Calculated properties

We ran r2SCAN on monoclinic Cs3TlK4S4 in Pm and found that its V/N is 34.1 Å³ per atom.

When tetragonal Cs2TiClBr5 in I4mm is calculated with HSE06, the V/N is 36.2 Å³ per atom.

When tetragonal LaYNb2O8 in I-4 is calculated with r2SCAN, the V/N is 13.2 Å³ per atom.

When CdHgOSe in Pca21 is calculated with r2SCAN, the V/N is 21.5 Å³ per atom.

When ZrIrCo in Imma is calculated with MACE-MPA-0 (machine-learned potential), the V/N is 15.4 Å³ per atom.

When orthorhombic AuAl in Pnma is calculated with PET-OMat-S (machine-learned potential), the V/N is 17.5 Å³ per atom.

When tetragonal CaMg2Au3 in P4/mmm is calculated with PBEsol, the V/N is 19.1 Å³ per atom.

We ran r2SCAN+rVV10 on ZrMnGe in I4/mmm and found that its V/N is 17.4 Å³ per atom.

We ran r2SCAN on monoclinic Ba2SnTe3 in C2/c and found that its V/N is 41.1 Å³ per atom.

We ran MACE-MPA-0 (machine-learned potential) on orthorhombic CoIr2Ni3GeSi5 in Pmm2 and found that its V/N is 12.5 Å³ per atom.

When Sb4SiSe4S4 in Imm2 is calculated with WC, the V/N is 27.0 Å³ per atom.

When Zr3Au2Zn4 in C2/m is calculated with r2SCAN, the V/N is 17.4 Å³ per atom.

We ran LDA on Na3Ag2AuC6 in C2/m and found that its V/N is 16.9 Å³ per atom.

When tetragonal NbMo2CrN2 in P4mm is calculated with PBEsol, the V/N is 11.6 Å³ per atom.

We ran PBEsol on orthorhombic Ag2Pd3 in Fmmm and found that its V/N is 15.3 Å³ per atom.

When tetragonal Rb2NiH4 in I4/mmm is calculated with r2SCAN, the V/N is 19.8 Å³ per atom.

When orthorhombic DyTi2InGa3 in Fmm2 is calculated with PBEsol, the V/N is 18.2 Å³ per atom.

We ran r2SCAN on tetragonal ordered Ti3Mo0.5W0.5Fe2 in I4/mmm and found that its V/N is 13.8 Å³ per atom.

When orthorhombic CoPtNi3Al3 in Amm2 is calculated with SOGGA, the V/N is 11.8 Å³ per atom.

When triclinic KOsOCl4 in P-1 is calculated with r2SCAN+D3(BJ), the V/N is 22.0 Å³ per atom.

When hexagonal Ti2PtAl3 in P63/mmc is calculated with PET-OMat-S (machine-learned potential), the V/N is 15.8 Å³ per atom.

When monoclinic Ca2MgCoRh in C2/c is calculated with HSE06 (remark: doubtful), the V/N is 22.5 Å³ per atom.

When monoclinic Y5ScN6 in C2/m is calculated with PBEsol, the V/N is 13.8 Å³ per atom.

We ran r2SCAN on Mg3ScRu2Ir2Zn4 in Cm and found that its V/N is 14.9 Å³ per atom.

We ran r2SCAN on U2Ni2In in P4/mbm (remark: doubtful) and found that its V/N is 19.7 Å³ per atom.

When Fe2Pd8Sb in C2/m is calculated with r2SCAN, the V/N is 15.1 Å³ per atom.

When tetragonal ordered Sr0.5Ca0.5NbO3 in I-42m is calculated with PBEsol, the V/N is 12.6 Å³ per atom.

When Pd2Pt3Te in C2/m is calculated with PBEsol, the V/N is 16.0 Å³ per atom.

When monoclinic Sc3MoN4 in P2/c is calculated with PBEsol, the V/N is 10.6 Å³ per atom.

We ran PET-OMat-S (machine-learned potential) on Ag2Fe2Rh8AlGa3 in I4/mmm and found that its V/N is 14.3 Å³ per atom.

We ran r2SCAN on monoclinic ordered MgMo0.5W0.5Se4 in P2 and found that its V/N is 23.6 Å³ per atom.

When monoclinic ordered Cu2CdGeSe0.5S0.5Te3 in Cm is calculated with MACE-MPA-0 (machine-learned potential), the V/N is 27.8 Å³ per atom.